First-principles data

DFT-HSE06 run on elpasolite Cs₂NaUCl₆ finished: electronic permittivity = 2.65, refractive index = 1.63, birefringence = 0.000, reflectance below the gap = 0.057, electronic polarisability = 27.9 Å³ per formula unit
DFT-HSE06 run on Ca1 O6 Sn2 Sr1 (Pmn2₁) finished: electronic permittivity = 3.79, refractive index = 1.95, birefringence = 0.006, reflectance below the gap = 0.103, electronic polarisability = 14.8 Å³ per formula unit
DFT-HSE06 run on Cr1 O9 P3 (C2/c) finished: electronic permittivity = 2.73, refractive index = 1.65, birefringence = 0.020, reflectance below the gap = 0.060, electronic polarisability = 13.9 Å³ per formula unit
DFT-HSE06 run on Ca1 F5 Sc1 (C2/c) finished: electronic permittivity = 2.02, refractive index = 1.42, birefringence = 0.032, reflectance below the gap = 0.030, electronic polarisability = 6.54 Å³ per formula unit
r2SCAN and r2SCAN+rVV10 run on Ba2ZnAs2 (Ibam) finished: electronic permittivity = 9.04, ionic permittivity = 10.8, refractive index = 3.01, birefringence = 0.333, reflectance below the gap = 0.251, electronic polarisability = 26.3 Å³ per formula unit
DFT-HSE06 run on O6 Rh1 Sc1 Sr3 (R-3c) finished: electronic permittivity = 4.15, refractive index = 2.04, birefringence = 0.193, reflectance below the gap = 0.117, electronic polarisability = 18.3 Å³ per formula unit
DFT-r2SCAN run on O5 Ta2 (Cmcm) finished: electronic permittivity = 4.09, ionic permittivity = 10.7, refractive index = 2.02, birefringence = 0.051, reflectance below the gap = 0.114, electronic polarisability = 11.9 Å³ per formula unit [observed: O5 Ta2 (phase not stated): electronic permittivity 4.84 (from refractive index squared), refractive index 2.28 (at 400 nm)]
r2SCAN+rVV10 and HSE06 run on MnC₁₀O₂N₈H₈ (P-1) finished: electronic permittivity = 3.01, ionic permittivity = 1.31, refractive index = 1.74, birefringence = 0.548, reflectance below the gap = 0.072, electronic polarisability = 29.6 Å³ per formula unit